DFT (r2SCAN) predicts that the (111) surface of In (Fm-3m) (ending in In over In) has a mean in-plane tensile surface stress of 1.4 N/m.
DFT (r2SCAN) gives a (210)-oriented cubic perovskite LaTiO3 surface (terminated by a half layer of TiO2, with LaO beneath) a mean in-plane tensile surface stress of 0.5 N/m.
DFT (r2SCAN) predicts that a (01-12)-oriented rhombohedral In2Ti5N3 surface (R-3m) (In-terminated, with Ti, Ti, N and TiN beneath) has a mean in-plane tensile surface stress of 2.5 N/m.
r2SCAN+rVV10 gives a (100)-oriented rock-salt LaAs surface (Fm-3m) (LaAs-terminated, with LaAs beneath) a mean in-plane tensile surface stress of 1.0 N/m.
DFT (r2SCAN) gives a (010)-oriented orthorhombic CaIr2O6 surface (Pnma) (terminated by a half layer of CaO2, with O beneath) a mean in-plane tensile surface stress of 0.2 N/m.
DFT (r2SCAN) gives the (101) surface of TmNiGe (Pnma) (ending in Tm2NiGe over NiGe) a mean in-plane tensile surface stress of 1.0 N/m.
r2SCAN+rVV10 gives a (10-1)-oriented monoclinic Ca6Se5S surface (C2/m) (Ca6Se5S-terminated, with Ca6Se5S beneath) a mean in-plane tensile surface stress of 1.0 N/m.
DFT (r2SCAN) gives a (001)-oriented monoclinic CaAl2O4 surface (P2_1/m) (Ca-terminated, with 2 O beneath) a mean in-plane tensile surface stress of 0.2 N/m.
r2SCAN+U predicts that a (001)-oriented tetragonal K2NiO2 surface (I4/mmm) (K-terminated, with O beneath) has a mean in-plane tensile surface stress of 0.7 N/m.
DFT (r2SCAN) predicts that a (001)-oriented monoclinic Bi2GaO5 surface (C2/c) (Bi-terminated, with O beneath) has a mean in-plane tensile surface stress of 1.4 N/m.
DFT (r2SCAN) gives a (110)-oriented half-Heusler ScAuSn surface (F-43m) (ScAuSn-terminated, with ScAuSn beneath) a mean in-plane tensile surface stress of 1.3 N/m.
DFT (r2SCAN) predicts that the (001) surface of TlCu4Se3 (P4/mmm) (ending in half a plane of Tl over Se) has a mean in-plane tensile surface stress of 0.0 N/m.
DFT (r2SCAN) predicts that a (101)-oriented tetragonal Ti3Mn2Cu surface (P4/mmm) (TiMn-terminated, with TiCu beneath) has a mean in-plane tensile surface stress of 1.5 N/m.
DFT (r2SCAN) gives a (0001)-oriented trigonal Ba7Al13 surface (P-3m1) (terminated by a half layer of Ba, with Al beneath) a mean in-plane tensile surface stress of 0.4 N/m.
DFT (r2SCAN) predicts that the (100) surface of NiPt (C2/m) (ending in Ni over Pt) has a mean in-plane tensile surface stress of 2.6 N/m.
DFT (r2SCAN) predicts that a (100)-oriented tetragonal PrOs4B4 surface (P4_2/n) (terminated by a half layer of Pr, with Os beneath) has a mean in-plane tensile surface stress of 0.5 N/m.
DFT (r2SCAN) gives a (100)-oriented orthorhombic Sc3Co2Ge3 surface (Cmcm) (Sc3Co2Ge3-terminated, with Sc3Co2Ge3 beneath) a mean in-plane tensile surface stress of 1.1 N/m.
DFT (r2SCAN) predicts that a (103)-oriented tetragonal TlCu6S4 surface (I4/mmm) (terminated by a half layer of Tl, with Cu beneath) has a mean in-plane tensile surface stress of -0.2 N/m.
DFT (r2SCAN) predicts that the (130) surface of La2Pt3Al4Si2 (Cmmm) (ending in La over Al) has a mean in-plane tensile surface stress of 0.5 N/m.
r2SCAN+rVV10 predicts that the (100) surface of Sc3Te4 (C2/m) (ending in half a plane of Sc over Te, Te, Sc and Sc) has a mean in-plane tensile surface stress of -0.4 N/m.
DFT (r2SCAN) gives a (101)-oriented rutile TiO2 surface (P4_2/mnm) (O-terminated, with Ti beneath) a mean in-plane tensile surface stress of 0.4 N/m.
DFT (r2SCAN) gives a (112)-oriented tetragonal Pd5InAs surface (P4/mmm) (terminated by 2 Pd, with PdInAs beneath) a mean in-plane tensile surface stress of 1.6 N/m.
DFT (r2SCAN) predicts that a (001)-oriented tetragonal Mn3Ge5 surface (P-4n2) (terminated by a half layer of MnGe2, with Mn beneath) has a mean in-plane tensile surface stress of 0.5 N/m.
DFT (r2SCAN) gives a (100)-oriented tetragonal ordered Hf0.5Zr2Ti0.5Si2 surface (P4/m) (terminated by a half layer of Hf, with Si beneath) a mean in-plane tensile surface stress of 1.5 N/m.